Within rev-vdW-DF2, an adlayer of cod on Al/Cu-terminated θ-CuAl2(101) (1.88 nm² cell, cod: 1,5-cyclooctadiene) (remark: the surface itself rearranges; a forced packing, past saturation) is found to have a surface work function at 3.7 adsorbates/nm² of 4.07 eV and a mean Bader charge per adsorbate at 3.7 per nm² of -0.97 e. Within rev-vdW-DF2, RuAl(110) slab with Al/Ru termination and a NH3 adsorbate layer (lateral cell area: 1.01 nm²) is found to have a surface work function at 3.9 adsorbates/nm² of 2.64 eV, a mean Bader charge per adsorbate at 3.9 per nm² of 0.03 e, a surface work function at 4.9 adsorbates/nm² of 2.52 eV, a mean Bader charge per adsorbate at 4.9 per nm² of 0.00 e, a surface work function at 5.9 adsorbates/nm² of 2.50 eV and a mean Bader charge per adsorbate at 5.9 per nm² of -0.02 e. Within RPBE on rescaled r²SCAN geometries, a free-standing (111) slab, 1.18 nm thick, of cubic molybdenum (Mo) [Im-3m] (13-atomic-layer slab, ordered Cl adsorption on the top side at a coverage of 5.8 × 10¹⁴ atoms/cm²) (remark: this method missed its lab check on elements' work functions) is found to have a mean work function φ (upper and lower surfaces) of 4.12 eV. Within r²SCAN+rVV10, H/Ru(10-10) with 6.5 H atoms nm⁻² adsorbed on the originally clean surface (A = 0.92 nm² per surface cell) (remark: its electronic state is in doubt; r2SCAN+rVV10's magnetism here may be an artefact; this method missed its lab check on level shifts) is found to have a work function of 5.42 eV and a work function shift with respect to the unmodified surface of 0.56 eV. initially bare Au(100), after adsorbing 11.9 Cl per nm² (1.34 nm² cell) was studied in rev-vdW-DF2//r²SCAN+rVV10 (remark: a rebuilt layer, which a real surface needn't reach; r2SCAN+rVV10 missed its lab check on level shifts), where its work function equals 6.84 eV and its work function shift with respect to the unmodified surface equals 1.53 eV. An isolated [2-1-10] nanowire with a diameter of 1.25 nm, made of hexagonal rhenium (Re) [P63/mmc] (23-atom repeat unit) was studied in RPBE on rescaled r²SCAN geometries (remark: this method missed its lab check on elements' work functions), where its work function equals 4.56 eV. Within r2SCAN, an isolated [100] nanowire with a diameter of 0.58 nm, made of orthorhombic hafnium disilicide (HfSi2) [Cmcm] (wire stoichiometry Hf2Si4, 6 atoms in the 1D unit cell) (remark: this method missed its lab check on elements' work functions; magnetic here, unlike the bulk, perhaps spuriously) is found to have a work function of 3.89 eV. Within PBEsol on rescaled r²SCAN geometries, a free-standing (01-11) slab, 0.7 nm thick, of trigonal tantalum heminitride (Ta2N) [P-3m1] (9-atomic-layer slab, Ta-terminated on both sides, unrelaxed spacing of 0.18 Å to the subsurface N layer) (remark: this method missed its lab check on elements' work functions) is found to have a work function of 3.89 eV. Within RPBE on rescaled r²SCAN geometries, a free-standing (0001) slab, 2 nm thick, of trigonal Cu2Al3 [P-3m1] (20-atomic-layer slab, Al-terminated on both sides, unrelaxed spacing of 0.95 Å to the subsurface Cu layer) (remark: this method missed its lab check on elements' work functions; run without spin, though it may be magnetic) is found to have a work function of 4.26 eV. an adlayer of atomic O on Al-terminated NiAl(100) (1.0 nm² cell) was studied in rev-vdW-DF2 (remark: the surface itself rearranges; lies above a mixture of thinner and denser layers in rev-vdW-DF2), where its surface work function at 6.0 adsorbates/nm² equals 4.25 eV and its mean Bader charge per adsorbate at 6.0 per nm² equals -1.74 e. Within RPBE on rescaled r²SCAN geometries, an isolated [001] nanowire with a diameter of 0.93 nm, made of orthorhombic palladium monosilicide (PdSi) [Pnma] (wire stoichiometry Pd14Si14, 28 atoms in the 1D unit cell) (remark: this method missed its lab check on elements' work functions; partly reconstructed from the ideal cut) is found to have a work function of 4.33 eV. An isolated [2-1-10] nanowire with a diameter of 0.96 nm, made of hexagonal dipalladium silicide (Pd2Si) [P-62m] (wire stoichiometry Pd22Si11, 33 atoms in the 1D unit cell) was studied in PBEsol on rescaled r²SCAN geometries (remark: this method missed its lab check on elements' work functions; partly reconstructed from the ideal cut), where its work function equals 4.68 eV. Within r2SCAN, a free-standing (100) slab, 0.88 nm thick, of cubic tantalum mononitride (TaN) [Fm-3m] (4-layer slab) (remark: this method missed its lab check on elements' work functions) is found to have a work function of 2.94 eV. Within r²SCAN+rVV10, Br/Cu(111) with 18.2 Br atoms nm⁻² adsorbed on the originally clean surface (A = 0.66 nm² per surface cell) (remark: a lower structure may exist; a rebuilt layer, which a real surface needn't reach; this method missed its lab check on level shifts) is found to have a work function of 5.79 eV and a work function shift with respect to the unmodified surface of 0.84 eV. a single Cd atom on free-standing graphene with a divacancy, 4 rim atoms replaced by N and O in turn (adsorption site, 70-atom periodic sheet) was studied in r²SCAN+rVV10, where its work function Φ from the vacuum level on the atom's side equals 3.88 eV. O/Ir(100) with 27.2 O atoms nm⁻² adsorbed on the originally clean surface (A = 1.18 nm² per surface cell) was studied in rev-vdW-DF2//r²SCAN+rVV10 (remark: a rebuilt layer, which a real surface needn't reach; r2SCAN+rVV10 missed its lab check on level shifts), where its work function equals 5.80 eV and its work function shift with respect to the unmodified surface equals 0.00 eV. An isolated [110] nanowire with a diameter of 1.27 nm, made of cubic tantalum monocarbide (TaC) [Fm-3m] (wire stoichiometry Ta18C18, 36 atoms in the 1D unit cell) was studied in PBEsol on rescaled r²SCAN geometries (remark: this method missed its lab check on elements' work functions), where its work function equals 4.67 eV. A free-standing (100) slab, 1.18 nm thick, of cubic ScAl [Pm-3m] (7-layer slab, Al-terminated on both sides) was studied in PBEsol on rescaled r²SCAN geometries (remark: this method missed its lab check on elements' work functions), where its work function equals 3.85 eV. an adlayer of EtCp on Al-terminated Ni2Al3(10-11) (lateral cell area: 1.93 nm²) was studied in rev-vdW-DF2, where its surface work function at 4.1 adsorbates/nm² equals 4.18 eV and its mean Bader charge per adsorbate at 4.1 per nm² equals -0.70 e. Within PBEsol on rescaled r²SCAN geometries, a free-standing (0001) slab, 1.31 nm thick, of hexagonal tantalum disilicide (TaSi2) [P6222] (6-layer slab) (remark: this method missed its lab check on elements' work functions) is found to have a work function of 4.26 eV. Within PBEsol on rescaled r²SCAN geometries, a free-standing (100) slab, 1.06 nm thick, of cubic titanium mononitride (TiN) [Fm-3m] (5-atomic-layer slab, ordered F adsorption on the top side at a coverage of 5.6 × 10¹⁴ atoms/cm²) (remark: this method missed its lab check on elements' work functions) is found to have a mean work function φ (upper and lower surfaces) of 4.23 eV. A free-standing 0.65 nm thick (11-20) film of MoP [P-6m2] (4 atomic layers, with 5.6 F atoms/nm² adsorbed in an ordered layer on the top face) was studied in RPBE on rescaled r²SCAN geometries (remark: this method missed its lab check on elements' work functions), where its mean work function φ (upper and lower surfaces) equals 5.20 eV. Within PBEsol on rescaled r²SCAN geometries, a free-standing (110) slab, 0.42 nm thick, of cubic purple gold (AuAl2) [Fm-3m] (2-layer slab) (remark: this method missed its lab check on elements' work functions) is found to have a work function of 4.50 eV.